r²SCAN run on monoclinic AuAg₂LiNa₂C₆ (space group No. 5) (remark: doubtful: two programs disagree under PBEsol) finished: mean distance from Au to its 2 nearest neighbours = 1.981 Å
r²SCAN run on Ba2AgAuO4 (space group C2/m) finished: mean distance from Au to its 2 nearest neighbours = 2.013 Å, mean distance from Ag to its 2 nearest neighbours = 2.016 Å